Computed values

With DFT (HSE06), we obtain for FeO (space group I4/mmm, no. 139) an energy gap E_g of the HSE06 starting point for one-shot GW of 2.26 eV.
With DFT (HSE06), we obtain for VSbO4 (space group I41md) (start: HSE06) an energy gap E_g of the HSE06 starting point for one-shot GW of 1.79 eV.
Calculations on AgMnF3 (space group R-3c) (start: HSE06) with DFT (HSE06) yield an energy gap E_g of the HSE06 starting point for one-shot GW of 2.76 eV.
With DFT (HSE06), we obtain for Mn₃HF₅ (space group Pmn2₁, no. 31) (start: HSE06) an energy gap E_g of the HSE06 starting point for one-shot GW of 4.93 eV.
With DFT (HSE06), we obtain for LiMnF₄ (space group P2₁/c, no. 14) an energy gap E_g of the HSE06 starting point for one-shot GW of 3.73 eV.
Calculations on alpha-MnO₂ with DFT (HSE06) yield an energy gap E_g of the HSE06 starting point for one-shot GW of 3.04 eV.
Calculations on perovskite KCoF₃ (start: HSE06) with DFT (HSE06) yield an energy gap E_g of the HSE06 starting point for one-shot GW of 5.09 eV.
Calculations on CdNi₂O₃ (space group P-3m1, no. 164) (start: HSE06) with DFT (HSE06) yield an energy gap E_g of the HSE06 starting point for one-shot GW of 2.30 eV.
Calculations on CuCr₃O₆ (space group R3, no. 146) (start: HSE06) with DFT (HSE06) yield an energy gap E_g of the HSE06 starting point for one-shot GW of 1.54 eV.
Calculations on CoCrF₆ (space group P2₁/c, no. 14) (start: HSE06) with DFT (HSE06) yield an energy gap E_g of the HSE06 starting point for one-shot GW of 2.67 eV.
Calculations on Mg₄Mn₂GeO₈ (space group I4/mmm, no. 139) (start: HSE06) with DFT (HSE06) yield an energy gap E_g of the HSE06 starting point for one-shot GW of 3.10 eV.
With DFT (HSE06), we obtain for NiMnO₂ (space group R-3m, no. 166) (start: HSE06) an energy gap E_g of the HSE06 starting point for one-shot GW of 3.20 eV.
With DFT (HSE06), we obtain for NiMnI₄ (space group R-3m, no. 166) an energy gap E_g of the HSE06 starting point for one-shot GW of 2.20 eV.
Calculations on CdCrF4 (space group P21/c) (start: HSE06) with DFT (HSE06) yield an energy gap E_g of the HSE06 starting point for one-shot GW of 1.95 eV.
Calculations on FeCrO₃ (space group R-3, no. 148) with DFT (HSE06) yield an energy gap E_g of the HSE06 starting point for one-shot GW of 2.79 eV.
With DFT (HSE06), we obtain for ZnFeO₂ (space group Fdd2, no. 43) (start: HSE06) an energy gap E_g of the HSE06 starting point for one-shot GW of 0.96 eV.
With DFT (HSE06), we obtain for MnF₃ (space group C222₁, no. 20) (start: HSE06) an energy gap E_g of the HSE06 starting point for one-shot GW of 2.37 eV.
With DFT (HSE06), we obtain for cubic perovskite AgCoF₃ (start: HSE06) an energy gap E_g of the HSE06 starting point for one-shot GW of 2.13 eV.
Calculations on PdF2-type CoF₂ with DFT (HSE06) yield an energy gap E_g of the HSE06 starting point for one-shot GW of 5.02 eV.
With DFT (HSE06), we obtain for AgCrSe₂ (space group R3m, no. 160) an energy gap E_g of the HSE06 starting point for one-shot GW of 1.25 eV.
With DFT (HSE06), we obtain for RbCrO2 (space group R-3m) (start: HSE06) an energy gap E_g of the HSE06 starting point for one-shot GW of 3.78 eV.
Calculations on AgNiF3 (space group C2/m) (start: HSE06) with DFT (HSE06) yield an energy gap E_g of the HSE06 starting point for one-shot GW of 2.89 eV.
With DFT (HSE06), we obtain for zinc blende MnO (start: HSE06) an energy gap E_g of the HSE06 starting point for one-shot GW of 1.91 eV.
Calculations on CuCr₂O₄ (space group I4₁/amd, no. 141) (start: HSE06) with DFT (HSE06) yield an energy gap E_g of the HSE06 starting point for one-shot GW of 2.10 eV.
Calculations on RbLiMnO₂ (space group Amm2, no. 38) (start: HSE06) with DFT (HSE06) yield an energy gap E_g of the HSE06 starting point for one-shot GW of 1.92 eV.
With DFT (HSE06), we obtain for cubic CsMnF₃ an energy gap E_g of the HSE06 starting point for one-shot GW of 6.04 eV.
Calculations on ZnMn₂OF₄ (space group Imm2, no. 44) (start: HSE06) with DFT (HSE06) yield an energy gap E_g of the HSE06 starting point for one-shot GW of 3.65 eV.
Calculations on Na3Ni3PtO8 (space group C2/m) (start: HSE06) with DFT (HSE06) yield an energy gap E_g of the HSE06 starting point for one-shot GW of 1.55 eV.
With DFT (HSE06), we obtain for FeF₂ (space group Pbca, no. 61) (start: HSE06) an energy gap E_g of the HSE06 starting point for one-shot GW of 3.70 eV.
With DFT (HSE06), we obtain for NiCr₂S₄ (space group C2/m, no. 12) (start: HSE06) an energy gap E_g of the HSE06 starting point for one-shot GW of 1.14 eV.
Calculations on Ni₅O₆ (space group C2/m, no. 12) with DFT (HSE06) yield an energy gap E_g of the HSE06 starting point for one-shot GW of 1.58 eV.
With DFT (HSE06), we obtain for MnV₃O₆ (space group P1, no. 1) (start: HSE06) an energy gap E_g of the HSE06 starting point for one-shot GW of 1.86 eV.